r2SCAN shifted to the HSE06 gap run on LaSnF7 in P21/c finished: principal refractive index at 589 nm (axis nearly normal to the ab plane) = 1.46, refractive index nb at 589 nm = 1.46, refractive index for 589 nm light polarised at an angle of 9° to the a-axis = 1.47
r2SCAN run on GaHoNi in Pnma finished: elastic tensor component C11 = 146 GPa, elastic tensor component C12 = 49.2 GPa, elastic tensor component C13 = 79.9 GPa, elastic tensor component C22 = 175 GPa, elastic tensor component C23 = 104 GPa, elastic tensor component C33 = 146 GPa
r2SCAN+rVV10 shifted to the HSE06 gap run on LiPb2SbTe4 in P2/m finished: long-wavelength refractive index = 5.84, electronic contribution to the dielectric constant = 34.1, refractive index n (λ = 589 nm) = 3.63, long-wavelength birefringence = 0.284, birefringence (λ = 589 nm) = 0.142, photon energy hν at the 1 per micron onset of direct absorption = 0.48 eV
r2SCAN+U run on AgIrNi2O6 in R3 (remark: elastically unstable) finished: D_calc = 7.86 g/cm^3